DFT results

Formula & System & Method & Remark & Favoured charge state with the Fermi energy at the 4H-SiC VBM [e] & q at E$_{F}$ = E$_{CBM}$ (4H-SiC) [e] \\
\hline
near-interface V_O–H complex for SiO$_{2}$ on polar-face 4H-SiC & 5.0 Å into the amorphous SiO$_{2}$ from interface 1, the Si face (0001) of 4H-SiC against SiO$_{2}$ & TASK & one site in one model; shallow levels aren't counted & 1 & -1 \\